First-principles data

crystal	system	theory	remark	result
amorphous In-Ga oxide (In:Ga = 1:1)	O atom (bonded to 1 In and 2 Ga; 3.39 Å from the defect) at an O vacancy holding one H (charge -1; as H on metal; the missing O was bonded to 3 In; nearest metals In at 1.7 Å, In at 1.9 Å, In at 2.4 Å, Ga at 3.4 Å and In at 3.4 Å)	r²SCAN	not checked against measurements; a learned potential made the glass; metals trap two of the electrons, and in HSE06 such forms are almost never as stable as charge +1; without the cell's charged background, about 0.2 eV higher per unit of positive charge; with the core hole its sign may differ	initial-state O 1s core-level binding energy shift relative to the O average in the defect-free film 0.02 eV; initial-state ΔBE(O 1s) vs. the same atom without the defect -0.06 eV
low-density amorphous InGaZnO$_{4}$ (4.75 g/cm³)	O atom (bonded to 1 In and 2 Zn; 3.10 Å from the defect) at an O vacancy holding one H (charge -1; as H on metal; the missing O was bonded to 2 In and 1 Zn; nearest metals In at 1.4 Å, In at 2.4 Å, Zn at 2.6 Å, Ga at 3.1 Å and In at 3.7 Å)	r²SCAN	not checked against measurements; a learned potential made the glass; metals trap two of the electrons, and in HSE06 such forms are almost never as stable as charge +1; without the cell's charged background, about 0.2 eV higher per unit of positive charge; with the core hole its sign may differ	initial-state O 1s core-level binding energy shift relative to the O average in the defect-free film -1.15 eV; initial-state ΔBE(O 1s) vs. the same atom without the defect -0.47 eV
amorphous In-Ga-Zn oxide (In:Ga:Zn = 1:2:1)	O atom (bonded to 1 In, 2 Ga and 1 Zn; 3.38 Å from the defect) at an O vacancy holding one H (charge -1; as H on metal; the missing O was bonded to 1 In and 2 Ga; nearest metals Ga at 1.9 Å, In at 2.5 Å, Ga at 2.7 Å, In at 3.0 Å and In at 3.6 Å)	r²SCAN	not checked against measurements; a learned potential made the glass; metals trap two of the electrons, and in HSE06 such forms are almost never as stable as charge +1; includes a lasting rearrangement of the glass; without the cell's charged background, about 0.2 eV higher per unit of positive charge; with the core hole its sign may differ	initial-state O 1s core-level binding energy shift relative to the O average in the defect-free film -0.31 eV; initial-state ΔBE(O 1s) vs. the same atom without the defect -0.26 eV
amorphous In-Zn oxide (In:Zn = 1:3)	O atom (bonded to 1 In and 3 Zn; 2.71 Å from the defect) at an O vacancy holding one H (charge -1; as H on metal; the missing O was bonded to 1 In and 3 Zn; nearest metals Zn at 1.5 Å, Zn at 1.8 Å, In at 2.0 Å, Zn at 2.5 Å and Zn at 3.1 Å)	r²SCAN	not checked against measurements; a learned potential made the glass; it may ionize in a larger cell; metals trap two of the electrons, and in HSE06 such forms are almost never as stable as charge +1; without the cell's charged background, about 0.2 eV higher per unit of positive charge; with the core hole its sign may differ	initial-state O 1s core-level binding energy shift relative to the O average in the defect-free film 0.08 eV; initial-state ΔBE(O 1s) vs. the same atom without the defect 0.14 eV
amorphous In-Ga-Zn-O (In:Ga:Zn = 2:2:1)	O atom (bonded to 1 In and 2 Ga; 3.63 Å from the defect) at interstitial H (charge -1; as H on metal; nearest metals Ga at 1.8 Å, Zn at 1.9 Å, In at 2.0 Å, Ga at 3.3 Å and Zn at 3.7 Å)	r²SCAN	not checked against measurements; a learned potential made the glass; usually not the lowest form at this charge; without the cell's charged background, about 0.2 eV higher per unit of positive charge; with the core hole its sign may differ	initial-state O 1s core-level binding energy shift relative to the O average in the defect-free film -0.11 eV; initial-state ΔBE(O 1s) vs. the same atom without the defect -0.37 eV
In-Zn-O in the amorphous phase (In:Zn at. ratio 2:1)	O atom (bonded to 3 In and 1 Zn; 2.93 Å from the defect) at an O vacancy (charge 0; the missing O was bonded to 3 In; nearest metals In at 1.4 Å, In at 2.1 Å, In at 2.4 Å, In at 3.3 Å and In at 3.3 Å)	r²SCAN	not checked against measurements; a learned potential made the glass; with the core hole its sign may differ	initial-state O 1s core-level binding energy shift relative to the O average in the defect-free film 0.63 eV; initial-state ΔBE(O 1s) vs. the same atom without the defect -0.09 eV
amorphous In-Ga-Zn oxide (In:Ga:Zn = 2:3:1)	O atom (bonded to 1 In and 2 Ga; 2.80 Å from the defect) at an O vacancy (charge 0; the missing O was bonded to 1 In and 2 Ga; nearest metals Ga at 1.5 Å, Ga at 1.5 Å, In at 2.3 Å, Ga at 2.7 Å and Ga at 3.5 Å)	r²SCAN	not checked against measurements; a learned potential made the glass; with the core hole its sign may differ	initial-state O 1s core-level binding energy shift relative to the O average in the defect-free film -0.15 eV; initial-state ΔBE(O 1s) vs. the same atom without the defect 0.06 eV
amorphous In-Ga-Zn-O (In:Ga:Zn = 4:2:3)	O atom (bonded to 2 In and 2 Ga; 3.43 Å from the defect) at an O vacancy holding one H (charge +1; as H on metal; the missing O was bonded to 3 In; nearest metals In at 2.1 Å, In at 2.2 Å, In at 2.4 Å, In at 3.1 Å and In at 3.2 Å)	r²SCAN	not checked against measurements; a learned potential made the glass; without the cell's charged background, about 0.2 eV higher per unit of positive charge; with the core hole its sign may differ	initial-state O 1s core-level binding energy shift relative to the O average in the defect-free film -0.05 eV; initial-state ΔBE(O 1s) vs. the same atom without the defect 0.05 eV
amorphous In-Ga-Zn-O (In:Ga:Zn = 1:1:2)	O atom (neighbours Zn at 1.95 Å (which has 4 O), Ga at 1.98 Å (5 O), Zn at 2.08 Å (4 O), In at 2.48 Å (6 O)), sample 6, generated by quenching, no defect introduced	r²SCAN	not checked against measurements; a learned potential made the glass	initial-state O 1s core-level binding energy shift relative to the O average in the defect-free film -0.27 eV
In-Ga-O in the amorphous phase (In:Ga at. ratio 1:2)	O atom (bonded to 1 In and 3 Ga; to 3 Ga without the defect; 3.74 Å from the defect) at an O vacancy (charge 0; the missing O was bonded to 1 In and 2 Ga; nearest metals Ga at 1.4 Å, Ga at 2.0 Å, In at 2.1 Å, Ga at 3.4 Å and Ga at 3.4 Å)	r²SCAN	not checked against measurements; a learned potential made the glass; with the core hole its sign may differ	initial-state O 1s core-level binding energy shift relative to the O average in the defect-free film 0.01 eV; initial-state ΔBE(O 1s) vs. the same atom without the defect 0.06 eV
a-Ga$_{2}$O$_{3}$	O atom (bonded to 3 Ga; to 4 Ga without the defect; 2.44 Å from the defect) at an O vacancy (charge +2; the missing O was bonded to 3 Ga; nearest metals Ga at 2.1 Å, Ga at 2.1 Å, Ga at 2.3 Å, Ga at 2.7 Å and Ga at 3.1 Å)	r²SCAN	not checked against measurements; a learned potential made the glass; without the cell's charged background, about 0.2 eV higher per unit of positive charge; with the core hole its sign may differ	initial-state O 1s core-level binding energy shift relative to the O average in the defect-free film 0.16 eV; initial-state ΔBE(O 1s) vs. the same atom without the defect -0.25 eV
amorphous In-Ga oxide (In:Ga = 1:5)	O atom (bonded to 3 Ga; 3.80 Å from the defect) at interstitial H (charge +1; as a hydroxyl; nearest metals Ga at 2.4 Å, Ga at 2.6 Å, In at 2.7 Å, Ga at 2.9 Å and Ga at 3.6 Å)	r²SCAN	not checked against measurements; a learned potential made the glass; without the cell's charged background, about 0.2 eV higher per unit of positive charge; with the core hole its sign may differ	initial-state O 1s core-level binding energy shift relative to the O average in the defect-free film 0.07 eV; initial-state ΔBE(O 1s) vs. the same atom without the defect -0.02 eV
In-Zn-O in the amorphous phase (In:Zn at. ratio 1:1)	O atom (bonded to 1 In and 3 Zn; 3.24 Å from the defect) at interstitial H (charge -1; as a hydroxyl; nearest metals In at 2.7 Å, In at 2.7 Å, In at 2.9 Å, In at 3.1 Å and Zn at 3.1 Å)	r²SCAN	not checked against measurements; a learned potential made the glass; it may ionize in a larger cell; metals trap two of the electrons, and in HSE06 such forms are almost never as stable as charge +1; includes a lasting rearrangement of the glass; without the cell's charged background, about 0.2 eV higher per unit of positive charge; with the core hole its sign may differ	initial-state O 1s core-level binding energy shift relative to the O average in the defect-free film -0.02 eV; initial-state ΔBE(O 1s) vs. the same atom without the defect 0.01 eV
amorphous In-Ga-Zn oxide (In:Ga:Zn = 3:1:2)	O atom (bonded to 1 In and 3 Zn; 3.79 Å from the defect) at an O vacancy holding one H (charge +1; as H on metal; the missing O was bonded to 2 In and 1 Ga; nearest metals In at 2.0 Å, In at 2.4 Å, Ga at 2.4 Å, Ga at 3.2 Å and Zn at 3.5 Å)	r²SCAN	not checked against measurements; a learned potential made the glass; without the cell's charged background, about 0.2 eV higher per unit of positive charge; with the core hole its sign may differ	initial-state O 1s core-level binding energy shift relative to the O average in the defect-free film 0.12 eV; initial-state ΔBE(O 1s) vs. the same atom without the defect 0.14 eV
amorphous In-Ga oxide (In:Ga = 2:1)	O atom (bonded to 2 In and 1 Ga; 2.53 Å from the defect) at interstitial H (charge -1; as H on metal; nearest metals Ga at 1.5 Å, Ga at 2.6 Å, Ga at 2.9 Å, In at 2.9 Å and In at 3.3 Å)	r²SCAN	not checked against measurements; a learned potential made the glass; usually not the lowest form at this charge; includes a lasting rearrangement of the glass; without the cell's charged background, about 0.2 eV higher per unit of positive charge; with the core hole its sign may differ	initial-state O 1s core-level binding energy shift relative to the O average in the defect-free film -0.16 eV; initial-state ΔBE(O 1s) vs. the same atom without the defect -0.03 eV
amorphous In-Ga-Zn-O (In:Ga:Zn = 10:1:1)	O atom (bonded to 2 In and 1 Ga; 2.38 Å from the defect) at an O vacancy holding two H (charge 0; as two H on metals; the missing O was bonded to 2 In, 1 Ga and 1 Zn; nearest metals Ga at 2.2 Å, Zn at 2.2 Å, In at 2.2 Å, In at 2.3 Å and In at 3.6 Å)	r²SCAN	not checked against measurements; a learned potential made the glass; with the core hole its sign may differ	initial-state O 1s core-level binding energy shift relative to the O average in the defect-free film -0.37 eV; initial-state ΔBE(O 1s) vs. the same atom without the defect -0.01 eV